First-principles data

| Formula | Space group | System | Theory | Result |
|---|---|---|---|---|
| BaPd2Ag4 | I4/mmm, tetragonal | - | SOGGA | lowest ω_opt(Γ) (< 0 if imaginary) 68.52 cm⁻¹ |
| MgLaPdAg | R3m | - | PBEsol | stiffness matrix element C13 48.92 GPa; stiffness matrix element C33 86.55 GPa; stiffness matrix element C44 27.64 GPa; direction-averaged ω_p 4.504 eV; intraband plasma energy for polarisation parallel to the basal plane 5.079 eV; c-axis Drude plasma frequency 3.044 eV |
| RbScTe2 | R-3m, rhombohedral | - | PBEsol | lowest ω_opt(Γ) (< 0 if imaginary) 67.70 cm⁻¹ |
| Ti4PtLi | P4/mmm, tetragonal | -1.6% (110) biaxial strain | PBEsol | lowest ω_opt(Γ) (< 0 if imaginary) 113.9 cm⁻¹ |